Computed values

| crystal | space group | theory | result |
|---|---|---|---|
| InLiP2O7 | P21, no. 4 | DFT (r2SCAN) | avg. on-site spring constant k of Li 57 N/m; avg. on-site spring constant k of In 293 N/m; avg. on-site spring constant k of P 1027 N/m; avg. on-site spring constant k of O 368 N/m |
| GdLa7O12 | I212121, no. 24 | DFT (r2SCAN) | avg. on-site spring constant k of La 200 N/m; avg. on-site spring constant k of Gd 210 N/m; avg. on-site spring constant k of O 115 N/m |